HSE06-D3//r²SCAN+rVV10 gives HBr adsorbed on Si(110)-(1×1)-H with monolayer H termination of the top Si atoms (coverage 0.80 × 10¹⁴ cm⁻², molecular state) (remark: not checked against measurements) an Ead (negative values indicate attraction to the surface) of -0.20 eV.
r²SCAN+rVV10 predicts that single Ti atom on freestanding pristine monolayer 1T-ZrS2 (remark: not checked against measurements; assumes that the spin changes freely) has a through-plane migration barrier across the sheet from the landing site of 2.89 eV.
r²SCAN-D4//ωB97X-D3(BJ) gives the gas-phase ion-pair formation e⁻ + Hf(OMe)4(AsH3) → Hf(OMe)4⁻ + AsH3⁺ + e⁻ (remark: not checked against measurements) a thermochemical threshold at 0 K of 10.40 eV.
HSE06 + one-dimensional multiphonon theory gives P on N's site in beta-Si3N4 [P63/m] (on the N site with 3 Si neighbours at a mean 1.73 Å, net spin 0 μB at charge +2 and 1 μB at charge +1) (remark: one charge is never the lowest (negative U); other routes probably dominate; depends on where the coupling is taken; such values missed their lab check badly, and real capture can be far faster) a direct multiphonon electron capture cross-section at room temperature, charge state +2 of 8.1e-21 cm², a direct multiphonon electron capture cross-section at 150 K, charge state +2 of 1e-20 cm², a direct multiphonon electron capture cross-section at 450 K, charge state +2 of 1.2e-20 cm², an electron trapping coefficient at room temperature via direct multiphonon emission, trap charge state +2 prior to capture of 1.1e-13 cm³/s and an Eσ for electron capture near 300 K, initial charge state q = +2 of 0.01 eV.
DD-r²SCAN predicts that interstitial F in monoclinic ZrO2 [P21/c] (net spin 1 μB at charge 0 and 0 μB at charge -1, in a metastable form at charge -1) (remark: the host also self-traps holes; such barriers missed their lab check, and real ones can be far lower) has a Marcus barrier for hole capture in charge state -1 of 0.02 eV.
rev-vdW-DF2 predicts that adsorbed HCl on tetragonal MoSi2(112) (Si termination, 3.2 Cl/nm² preadsorbed) (supercell area of 1.24 nm²) (remark: this method missed its lab check on clean surfaces) has an adsorption energy, with more negative values meaning stronger binding of -0.37 eV and an adsorption energy penalty vs. the clean surface (positive = weaker binding) of -0.09 eV.
RPBE//r²SCAN+rVV10 gives the reaction H* + H* → H2(g) (recombinative desorption) at a threefold atom at the trench's edge and the dimer atom that it bears (Ga-H and As-H) on β2 phase of the otherwise clean GaAs(001)-(2×4) surface (2.55 nm² supercell) (remark: not checked against measurements) an overall reaction energy, products separated of -0.09 eV, an energy of reaction to the adsorbed products (desorption not included) of -0.05 eV and an energy of desorption of the gaseous product of -0.05 eV.
DFT (r2SCAN) gives O_i defect in amorphous In-Zn oxide, cation ratio In:Zn = 2:1 (at a site where it rests at charge 0 as a peroxide ion, with O bonded to In at 2.26 Å, In at 2.31 Å, In at 2.34 Å, and O bonded to In at 2.22 Å, In at 2.33 Å, Zn at 2.47 Å, Fermi level at the conduction band minimum, against ½O2) (remark: a learned potential made the glass; not checked against measurements, and a related check on crystals missed; one site in one model) a ΔEf (charge 0) of 0.37 eV and a ΔEf (charge -2) of -0.60 eV.
ωB97M-V//ωB97X-D3(BJ) gives the reaction ZnClI⁺(g) → ZnCl(g) + I⁺(g) (remark: not checked against measurements) a ΔE_diss(0 K) of 3.60 eV.
HISS predicts that a regular Si-Si bond with added 2 H near the interface of SiO2 on Si(001) (model 2) (1.9 Å into the Si from interface 1) (remark: one site in one model; the defect moves or rebonds away from this site; not checked against measurements) has a reaction energy ΔE for passivation with a reservoir of H2 molecules (Fermi level in the middle of the silicon band gap, negative when exothermic) of -0.26 eV.
rev-vdW-DF2//r²SCAN+rVV10 gives the reaction Hf(NMe2)4 → HfC8H24N4(H)* (in which the surface's O-H bond parts, with what it took from the surface in brackets; Hf(NMe2)4 = tetrakis(dimethylamido)hafnium) at a full inhibitor layer of (dimethylamino)trimethylsilane (bound by SiMe3(NMe2) + H* → SiC3H9* + C2H7N; 2.5 per nm²), less one molecule per cell, on amorphous HfO2 with 6.7×10¹⁴ OH/cm² (surface cell area 1.19 nm²) (remark: not checked against measurements; one patch of a glass that a learned potential made) a reaction energy to the adsorbed products, relative to the separated reactants of -1.16 eV.
r²SCAN+rVV10//rev-vdW-DF2 gives the sublimation 1/2 Ga2(OtBu)2(Me)2Cl2(s) → GaC5ClH12O(g) (molecular crystal, space group P21/c, 2 formula units per primitive cell) (remark: the same calculation in rev-vdW-DF2 missed its lab check on differences between like compounds) an energy of sublimation in the static-lattice approximation of 168.5 kJ mol⁻¹ and a ΔH_subl at 298 K (est., static energy less 2RT) of 163.6 kJ mol⁻¹.